* Co(CO)3(NO)/SiH3CH3 thermal ALD of CoSi2 (Co(CO)3(NO) dosed first) on Co/Si-terminated CoSi2(110), doses: 10 Pa for 2 s then 100 Pa for 10 s, with 5 s purges: a mean-field microkinetic model on r²SCAN+rVV10//rev-vdW-DF2 (worse than guessing on published processes) (remark: this model missed its lab check; the model has no sink for the precursor's carbon, so any that stays limits growth; saturation is unsure, as dense layers rebuild the surface; no growth of CoSi2, with solid Si3N4 favoured; that may be false, as this functional puts deposition too far uphill) net growth per cycle (GPC) of Co at 100 °C 0.00 atoms/nm², net growth per cycle (GPC) of Si at 100 °C 0.00 atoms/nm²